Be-substituted rocksalt MgO (4 Be_Mg per 16-f.u. cell) (one quasi-random cell, (001) film clamped to the lattice of NbN, space group P1, pseudocubic axes a ≤ b) was studied in r²SCAN+rVV10 (remark: not checked against measurements; the rock-salt cell is far from its ideal form), where its lattice constant a equals 4.391 Å, its lattice constant b equals 4.399 Å, its lattice constant c equals 3.899 Å, its volume per formula unit equals 18.82 Å³ and its largest deviation of a cell angle from 90° equals 1.5 degrees.

wurtzite AlN with 16.7% Sc on the cation sublattice ((0001) film, -1% epitaxial strain, one Al40Sc8N48 SQS supercell) was studied in PBEsol (remark: not checked against measurements), where its lattice constant a equals 3.155 Å and its lattice constant c equals 5.043 Å.

copper (space group Fm-3m, no. 225) (P = 8 GPa, hydrostatic and constant) was studied in PBEsol, where its lattice constant a equals 3.512 Å. Experimentally, Cu (cubic, Fm-3m) at ambient pressure has a = 3.61 Å.

Within r²SCAN+rVV10, planar-constrained hexagonal h-AlN with 4.17% of the cations replaced by B (epitaxially strained to the (0001) plane of the wurtzite phase at -2% biaxial strain, single Al46B2N48 SQS) (remark: not checked against measurements) is found to have a lattice constant a of 3.021 Å and a lattice constant c of 4.644 Å.

Within LDA, planar-constrained hexagonal h-GaN with 8.33% of the cations replaced by B (epitaxially strained to the (0001) plane of the wurtzite phase at -1% biaxial strain, single Ga44B4N48 SQS) (remark: not checked against measurements) is found to have a lattice constant a of 3.070 Å and a lattice constant c of 5.283 Å.

Within r²SCAN, polar orthorhombic (Pca21) Hf0.5Zr0.5O2 with Ca on 6.25% of the cation sites and Nb on 12.5% of the cation sites (σ = 0, single SQS configuration, Hf13Zr13Nb4Ca2O64) (remark: not checked against measurements) is found to have a lattice constant a of 5.275 Å, a lattice constant b of 5.045 Å and a lattice constant c of 5.088 Å.

Within r²SCAN, fcc Al0.917Cu0.083 with random site occupancy is found to have a lattice constant a of 3.959 Å, a mean Al-Al bond length of 2.809 Å, a mean Al-Cu bond length of 2.754 Å and a mean Cu-Cu bond length of 2.840 Å.

polar orthorhombic (Pca21) Hf0.5Zr0.5O2 with Ca on 6.25% of the cation sites and compensating vacancies on 3.12% of the O sites ((001) film, +2% epitaxial strain, one Hf15Zr15Ca2O62 SQS supercell) was studied in r²SCAN+rVV10 (remark: not checked against measurements), where its lattice constant a equals 5.362 Å, its lattice constant b equals 5.146 Å and its lattice constant c equals 5.042 Å.

polar orthorhombic (Pca21) ZrO2 with Ni on 6.25% of the cation sites and compensating vacancies on 3.12% of the O sites (σ = 0, single SQS configuration, Zr30Ni2O62) was studied in r²SCAN (remark: not checked against measurements), where its lattice constant a equals 5.261 Å, its lattice constant b equals 5.072 Å and its lattice constant c equals 5.108 Å.

wurtzite Al0.75Sc0.25N with 8.33% Y on the cation sublattice ((0001) film, +1% epitaxial strain, one Al32Sc12Y4N48 SQS supercell) was studied in r²SCAN (remark: not checked against measurements), where its lattice constant a equals 3.320 Å and its lattice constant c equals 4.990 Å.

planar-constrained hexagonal h-GaN with 2.08% of the cations replaced by B (σ = 0, single SQS configuration, Ga47BN48) was studied in r²SCAN (remark: not checked against measurements), where its lattice constant a equals 3.276 Å and its lattice constant c equals 4.828 Å.

Within r²SCAN+rVV10, Ca and Ti co-doped wurtzite AlN (16.7% and 16.7% of cation sites, respectively) ((0001) film, +1% epitaxial strain, one Al32Ca8Ti8N48 SQS supercell) (remark: not checked against measurements) is found to have a lattice constant a of 3.282 Å and a lattice constant c of 5.049 Å.